{"compound": "triclinic Ag8Cd15Ga8SnS32", "space_group": "P1, no. 1", "method": "HSEsol", "calculated band-gap energy (incl. SOC) [eV]": 1.52, "calculated density [g/cc]": 4.81, "decomposition energy ΔEd (compound minus competing phases) [meV per atom]": 16}
{"compound": "LaSc15In16O48", "space_group": "R3", "method": "r2SCANh", "calculated band-gap energy (incl. SOC) [eV]": 4.54, "calculated density [g/cc]": 5.79, "decomposition energy ΔEd (compound minus competing phases) [meV per atom]": 51}
{"compound": "Mg16Nb31VO96", "space_group": "P1", "method": "HSE", "calculated band-gap energy (incl. SOC) [eV]": 4.18}
{"compound": "rhombohedral Sr7ZnAl12O24Se2", "space_group": "R3m, no. 160", "method": "HSE", "calculated band-gap energy (incl. SOC) [eV]": 3.81, "calculated density [g/cc]": 3.28, "decomposition energy ΔEd (compound minus competing phases) [meV per atom]": 25}
{"compound": "monoclinic Pr15ScI16O80", "space_group": "C2, no. 5", "method": "HSE", "remark": "4f levels left out", "calculated band-gap energy (incl. SOC) [eV]": 3.14}
{"compound": "monoclinic GaAl31Sb16P16", "space_group": "C2, no. 5", "method": "HSEsol", "calculated band-gap energy (incl. SOC) [eV]": 1.61, "calculated density [g/cc]": 3.61, "decomposition energy ΔEd (compound minus competing phases) [meV per atom]": 37}
{"compound": "monoclinic Cs4Sc3GaP8S28", "space_group": "C2, no. 5", "method": "HSEsol", "calculated band-gap energy (incl. SOC) [eV]": 3.22, "calculated density [g/cc]": 2.72, "decomposition energy ΔEd (compound minus competing phases) [meV per atom]": 4}
{"compound": "tetragonal BaMg8Hg16Cd7S32", "space_group": "I-42m, no. 121", "method": "HSEsol", "calculated band-gap energy (incl. SOC) [eV]": 1.67, "calculated density [g/cc]": 5.65, "decomposition energy ΔEd (compound minus competing phases) [meV per atom]": 38}
{"compound": "ScIn8Ga16Al7O48", "space_group": "C2", "method": "r2SCANh", "calculated band-gap energy (incl. SOC) [eV]": 3.71, "calculated density [g/cc]": 5.70, "decomposition energy ΔEd (compound minus competing phases) [meV per atom]": 41}
{"compound": "tetragonal PbHf24Ge7O64", "space_group": "P-42m, no. 111", "method": "HSE", "calculated band-gap energy (incl. SOC) [eV]": 4.76}
{"compound": "monoclinic magnesium tantalum niobium nitride Mg16Ta7NbN24", "space_group": "Pm, no. 6", "method": "r2SCANh", "calculated band-gap energy (incl. SOC) [eV]": 4.05, "calculated density [g/cc]": 5.50, "decomposition energy ΔEd (compound minus competing phases) [meV per atom]": 57}
{"compound": "triclinic Ca8Cr7AsF40", "space_group": "P-1, no. 2", "method": "r2SCAN+U", "calculated band-gap energy (incl. SOC) [eV]": 3.28}
{"compound": "monoclinic Pr15SbI16O80", "space_group": "C2, no. 5", "method": "HSE", "remark": "4f levels left out", "calculated band-gap energy (incl. SOC) [eV]": 2.72}
{"compound": "Ga31AlO48", "space_group": "R3", "method": "B3LYP", "calculated band-gap energy (incl. SOC) [eV]": 4.70, "calculated density [g/cc]": 6.23, "decomposition energy ΔEd (compound minus competing phases) [meV per atom]": 61}
{"compound": "Mg15HgC8", "space_group": "F-43m", "method": "r2SCANh", "calculated band-gap energy (incl. SOC) [eV]": 1.68, "calculated density [g/cc]": 3.41, "decomposition energy ΔEd (compound minus competing phases) [meV per atom]": 273}
{"compound": "monoclinic Ca8Sn15GeO40", "space_group": "Cm, no. 8", "method": "HSE", "calculated band-gap energy (incl. SOC) [eV]": 3.27, "calculated density [g/cc]": 5.20, "decomposition energy ΔEd (compound minus competing phases) [meV per atom]": 98}
{"compound": "tetragonal MgBe7Cd8Sn16P32", "space_group": "P-4, no. 81", "method": "r2SCANh", "calculated band-gap energy (incl. SOC) [eV]": 1.66, "calculated density [g/cc]": 4.43, "decomposition energy ΔEd (compound minus competing phases) [meV per atom]": 29}
{"compound": "tetragonal barium titanium tin oxide Ba24TiSn7O40", "space_group": "I-4m2, no. 119", "method": "HSE", "calculated band-gap energy (incl. SOC) [eV]": 3.08, "calculated density [g/cc]": 6.04, "decomposition energy ΔEd (compound minus competing phases) [meV per atom]": 92}
{"compound": "monoclinic hafnium zirconium molybdenum oxide HfZr7Mo16O64", "space_group": "C2/m, no. 12", "method": "HSE", "calculated band-gap energy (incl. SOC) [eV]": 4.52}
{"compound": "triclinic SrMg8Cd7Te4Se12", "space_group": "P1, no. 1", "method": "HSEsol", "calculated band-gap energy (incl. SOC) [eV]": 2.18, "calculated density [g/cc]": 4.53, "decomposition energy ΔEd (compound minus competing phases) [meV per atom]": 85}
{"compound": "monoclinic barium calcium gallium oxide Ba7CaGa32O56", "space_group": "C2, no. 5", "method": "HSE", "calculated band-gap energy (incl. SOC) [eV]": 4.22}
{"compound": "tetragonal YAg16Ga7B8S32", "space_group": "I-4, no. 82", "method": "r2SCANh", "calculated band-gap energy (incl. SOC) [eV]": 2.71, "calculated density [g/cc]": 4.65, "decomposition energy ΔEd (compound minus competing phases) [meV per atom]": 43}
{"compound": "rhombohedral ScAl16Sb15O48", "space_group": "R3, no. 146", "method": "HSE", "calculated band-gap energy (incl. SOC) [eV]": 3.66}
{"compound": "rhombohedral calcium cadmium aluminum oxide Ca15CdAl24O52", "space_group": "R3m, no. 160", "method": "HSE", "calculated band-gap energy (incl. SOC) [eV]": 5.35}
{"compound": "PbMg8Hg8Cd15Se32", "space_group": "P-4", "method": "HSEsol", "calculated band-gap energy (incl. SOC) [eV]": 0.99, "calculated density [g/cc]": 5.80, "decomposition energy ΔEd (compound minus competing phases) [meV per atom]": 26}
{"compound": "monoclinic ScIn7Si8O28", "space_group": "C2, no. 5", "method": "r2SCANh", "calculated band-gap energy (incl. SOC) [eV]": 4.78, "calculated density [g/cc]": 4.85, "decomposition energy ΔEd (compound minus competing phases) [meV per atom]": 1}
{"compound": "TlCu7Ge8O8N8", "space_group": "Cm", "method": "r2SCANh", "calculated band-gap energy (incl. SOC) [eV]": 2.32, "calculated density [g/cc]": 5.59}
{"compound": "triclinic magnesium tin tantalum nitride Mg15SnTa8N24", "space_group": "P1, no. 1", "method": "r2SCANh", "calculated band-gap energy (incl. SOC) [eV]": 2.12, "calculated density [g/cc]": 5.86, "decomposition energy ΔEd (compound minus competing phases) [meV per atom]": 108}
{"compound": "triclinic Cs8CaMg3(SeO4)8·24H2O", "space_group": "P-1, no. 2", "method": "HSE", "calculated band-gap energy (incl. SOC) [eV]": 6.16}
{"compound": "trigonal strontium magnesium tantalum oxide Sr7MgTa32O88", "space_group": "P312, no. 149", "method": "HSE", "calculated band-gap energy (incl. SOC) [eV]": 4.90}
{"compound": "triclinic Zn15SnSi8O32", "space_group": "P1, no. 1", "method": "r2SCANh", "calculated band-gap energy (incl. SOC) [eV]": 2.44, "calculated density [g/cc]": 4.31, "decomposition energy ΔEd (compound minus competing phases) [meV per atom]": 48}
{"compound": "monoclinic zirconium tin molybdenum oxide Zr3SnMo8O32", "space_group": "C2, no. 5", "method": "r2SCANh", "calculated band-gap energy (incl. SOC) [eV]": 3.99, "calculated density [g/cc]": 4.89, "decomposition energy ΔEd (compound minus competing phases) [meV per atom]": 19}